Task: estimate the strained cells' levels (r²SCAN, without spin-orbit coupling) result for Ca$_{3}$Bi$_{2}$Te$_{6}$ (space group R-3m, No. 166).
Answer: conduction-band deformation potential 3.0 eV

Task: estimate the strained cells' levels (r²SCAN, without spin-orbit coupling) result for Ra$_{3}$Mo$_{2}$O$_{9}$ (space group R-3c, No. 167) (temperature: 900, bands: hse06, carriers: electrons, doping: 19).
Answer: conduction-band deformation potential 1.2 eV

Task: estimate the strained cells' levels (r²SCAN, without spin-orbit coupling) result for TlGaTe$_{2}$ (space group I4/mcm, No. 140).
Answer: conduction-band deformation potential 3.1 eV

Task: estimate the strained cells' levels (r²SCAN, without spin-orbit coupling) result for Zn3In2Te6 (space group C2) (temperature: 900, bands: hse06, carriers: electrons, doping: 19).
Answer: conduction-band deformation potential 4.0 eV

Task: estimate the strained cells' levels (r²SCAN, without spin-orbit coupling) result for Ba$_{2}$Bi$_{2}$O$_{5}$ (space group P2$_{1}$/c, No. 14).
Answer: conduction-band deformation potential 2.2 eV

Q: What does strained cells' levels (r²SCAN, without spin-orbit coupling) give for Mg$_{2}$Te$_{3}$O$_{8}$ (space group C2/c, No. 15)?
A: The conduction-band deformation potential is 2.5 eV.

Task: estimate the strained cells' levels (r²SCAN, without spin-orbit coupling) result for AgCuCdSiTe$_{4}$ (space group I-4, No. 82).
Answer: conduction-band deformation potential 5.9 eV

Task: estimate the strained cells' levels (r²SCAN, without spin-orbit coupling) result for chalcopyrite CdSiAs$_{2}$.
Answer: conduction-band deformation potential 7.9 eV

Q: What does strained cells' levels (r²SCAN, without spin-orbit coupling) give for CdGaSbTe (space group R3m, No. 160)?
A: The conduction-band deformation potential is 6.8 eV.

Task: estimate the strained cells' levels (r²SCAN, without spin-orbit coupling) result for ordered Cd$_{0.8}$Zn$_{0.2}$Te (space group R3m, No. 160).
Answer: conduction-band deformation potential 5.2 eV

Task: estimate the strained cells' levels (r²SCAN, without spin-orbit coupling) result for ordered BeTe$_{0.75}$Se$_{0.25}$ (space group I-42m, No. 121) (temperature: 900, bands: hse06, carriers: electrons, doping: 19).
Answer: conduction-band deformation potential 2.5 eV

Task: estimate the strained cells' levels (r²SCAN, without spin-orbit coupling) result for K$_{4}$ZnF$_{6}$ (space group R-3c, No. 167).
Answer: conduction-band deformation potential 3.5 eV